Calculated properties

According to HSE06 hybrid DFT, GaCdAsS (R3m) has an enthalpy of formation of -0.6 eV/atom.
According to HLE16, SnKBr3(100) surface (Cmcm) (4.3 Å film) has a VBM depth below vacuum of 6.8 eV.